{"formula": "InGa₆PN₃Sb₃", "sg": "Cm", "xc": "PET-OMat-S (machine-learned potential)", "remark": "doubtful: the cell and its end members may not have kept one structure", "ΔE_mix vs. Cm InGa₆P₄Sb₃ and Cm InGa₆N₄Sb₃ [meV/atom]": 56.74}